First-principles data

Crystal & Space group & Theory & High-frequency dielectric constant used as input to AMSET \\
\hline
tetragonal Ag2BGaS4 & I-4, no. 82 & perturbation theory (r2SCAN) & 6.7 \\